[transition-state theory on optB88-vdW//r²SCAN+rVV10] amorphous SiO2 with 4.1 × 10¹⁴ F atoms/cm², (cyclopentadienyl)tris(dimethylamido)hafnium adsorbed, 1.45 nm² cell (remark: not checked against measurements; one patch of a glass that a learned potential made; the slab has a lower form): lg(k_des/s⁻¹), molecular desorption, T = 150 °C = 11.9
[r2SCAN] monoclinic Ga2O3, Ga-N pair (Ga_i–N_O), charge 0, on the O site with 3 Ga at 1.84 to 1.94 Å: mean Bader charge on 2 O atoms at 3.1 Å from the defect centre = -1.30 e, Bader effective charge of an individual Ga atom at a distance of 3.2 Å from the defect center = 1.33 e, Bader effective charge of an individual O atom at a distance of 3.5 Å from the defect center = -1.29 e, mean Bader charge on 2 O atoms at 3.8 Å from the defect centre = -1.30 e, mean Bader charge on 2 O atoms at 4.1 Å from the defect centre = -1.29 e, Bader effective charge of an individual O atom at a distance of 4.7 Å from the defect center = -1.29 e
[transition-state theory on rev-vdW-DF2//r²SCAN+rVV10] otherwise H-covered Si(001)-2×1, reaction GeH3C4H9(g) → GeH2C4H9* + H* (dissociative adsorption) at the two atoms of one dimer (bare Si and bare Si), 2.36 nm² cell (remark: r2SCAN+rVV10 missed its lab check on barriers): lg(k/s⁻¹) for passage over the barrier from the adsorbed state at 400 °C = 10.2, lg(k/s⁻¹) for passage over the barrier from the adsorbed state at 600 °C = 10.7, lg(k/s⁻¹) for passage over the barrier from the adsorbed state at 800 °C = 11.0, lg(k/s⁻¹) for passage over the barrier from the adsorbed state at 1000 °C = 11.2
[r²SCAN+rVV10] atomic Cl adsorbed on bare β-Si3N4(0001), coverage 0.67 per nm² (remark: the surface is metastable, as it has a lower form): minimum Cl-Si distance between adsorbate Cl and surface Si = 2.02 Å
[r2SCAN] I1 stacking fault on (0 0 0 1) with displacement vector 1/6[2 0 -2 3] in hcp Ru: largest-hole radius (distance to nearest atomic nucleus) = 1.90 Å
[optB88-vdW on rev-vdW-DF2 geometries] pristine (110) facet of W, ordered monolayer of the phosphonic acid C12H11O3P (R-PO(OH)2 → RPO3H* + ½ H2, R = biphenyl-4-yl), 3.54 molecules per nm², 1 per cell (remark: not checked against measurements): SAM formation energy per molecule vs the unfunctionalized surface and gas-phase precursor (negative if exothermic) = -3.70 eV
[ωB97M-V/SMD//B3LYP-D4] aqueous oxidation of the Si-Si bond of SiH(OSiH3)(SiH3)-SiH3 (a cluster model of silicon's native oxide) by H2O2, 3 further explicit waters, etchant at 1 mol/L, multistep oxidation (remark: this method missed its lab check): ΔG(separated reactants → reactant complex) at 25 °C = 29.0 kJ/mol, G_rel of the intermediate (adduct, 25 °C, separated reactants as reference) = 75.1 kJ/mol, free energy of the second transition state (formation of the Si-O bond, cleavage of the Si-Si and O-O bonds and 2 hydrogen transfers) with respect to the isolated reactants at 25 °C = 93.6 kJ/mol, Gibbs free energy of the product complex relative to the separated reactants at 25 °C = -497.6 kJ/mol
[LDA on r²SCAN+rVV10 geometries] Y_Hf–V_O defect pair at a 90° head-to-tail domain wall on the (011) plane of ferroelectric Hf0.5Zr0.5O2 (Pca21), a twin that exchanges b and c, by the operation (a,c,b), cations ordered in planes that alternate along a, charge +1, defect at (0, 0, 0) and (0.25, -0.25, -0.25) of the non-polar parent's cell, 3-fold O site, one defect per 75 Å² of wall (remark: not checked against measurements; the periodic cell distorts the wall's potential step; the wall slides freely from some places; uncorrected for its images' field, which can attract the wall): defect binding energy at the domain wall, where positive values favour binding = 0.657 eV
[B3LYP-D4/C-PCM] the first intermediate in the aqueous cleavage of the Ge-H bond of Ge(SiH3)F2-H (a cluster model of SiGe) by HF2⁻, 3 further explicit waters, etchant at 1 mol/L, associative path; at this point: adduct: distance between the central Ge and the leaving H = 1.531 Å
[r²SCAN+rVV10] Pca2₁ HfO2 with 3.12% Mg on cation sites, compensated by vacancies on 1.56% of O sites, clamped to the polar phase's (111) plane at -3% biaxial strain, in its own lowest orientation, one quasi-random Hf31MgO63 cell: CN_eff(Mg) = 5.5, mean bond length of magnesium atoms = 2.066 Å, CN_eff(Hf) = 6.7, mean bond length of hafnium atoms = 2.107 Å, CN_eff(O) = 3.4, mean bond length of oxygen atoms = 2.105 Å
[r²SCAN+rVV10] dimer-reconstructed Ge(100)-(2×1) surface with each dimer atom capped by one Cl, etch step (*Ge)2GeCl2 + Cl(g) → (*Ge)GeCl3 + *Ge• (Cl• breaking the Ge-Ge back bond; once the site has reacted with 1 Cl2), 1.28 nm² cell (remark: includes the strain of a crowded layer): germanium-chlorine distance in the transition-state geometry, for the bond that forms = 3.24 Å, Ge–Ge distance at the saddle point, bond broken by the reaction = 2.53 Å, lower bound on the imaginary frequency of the transition state = 28 cm^-1
[HSE06 + Boltzmann transport with a constant relaxation time] Ag4SrSb2 (R-3m, #166), r2SCAN structure (remark: the same calculation in r2SCAN missed its lab check on Hall coefficients for a constant mean free path; the mean Hall coefficient's sign depends on the scattering that is assumed): ordinary RH at 295 K (H ∥ a, low-field limit, negative if electron-like) = -28.4 ×10⁻¹⁰ m³/C, low-field ordinary RH (295 K, H ∥ c) = 99.2 ×10⁻¹⁰ m³/C, directional mean of the ordinary Hall coefficient for ωcτ ≪ 1 at 295 K (RH < 0 for electrons) = 14.2 ×10⁻¹⁰ m³/C
[r2SCAN] charge-compensated Y-doped tetragonal ZrO2 (P42/nmc) with Y on 6.25% of cation sites and vacancies on 1.56% of O sites, clamped to the polar phase's (111) plane at +1% biaxial strain, in its own lowest orientation, one quasi-random Zr30Y2O63 cell (remark: not checked against measurements; the tetragonal cell is distorted, and is tetragonal only on average): average high-frequency dielectric constant ε∞ = 4.96
[r2SCAN] HfSiO4 (I41/amd, #141), Sn_i diffusion, path: the lowest for long-range travel along one line, charge +4 (remark: not checked against measurements): activation energy for migration = 1.28 eV
[r²SCAN+rVV10] dual cation-doped m-ZrO2 (P21/c) with Y on 3.12% and Sc on 3.12% of cation sites and charge-compensating vacancies on 1.56% of O sites, stress-free, one quasi-random Zr30YScO63 cell: average QTAIM atomic charge of Y = 2.24 e, average QTAIM atomic charge of Zr = 2.68 e, average QTAIM atomic charge of Sc = 2.09 e, average QTAIM atomic charge of O = -1.34 e
[transition-state theory with Eckart tunneling on r²SCAN-D4//ωB97X-D3(BJ)] silylation channel of the gas-phase BBr3 + SiH4 reaction leading to BBr2SiH3 + HBr (remark: not checked against measurements): log₁₀ of the second-order rate constant (cm³ molecule⁻¹ s⁻¹) in the infinite-pressure limit at 100 °C = -31.2, log₁₀ of the second-order rate constant (cm³ molecule⁻¹ s⁻¹) in the infinite-pressure limit at 200 °C = -27.3, log₁₀ of the second-order rate constant (cm³ molecule⁻¹ s⁻¹) in the infinite-pressure limit at 300 °C = -24.7, log₁₀ of the second-order rate constant (cm³ molecule⁻¹ s⁻¹) in the infinite-pressure limit at 400 °C = -22.8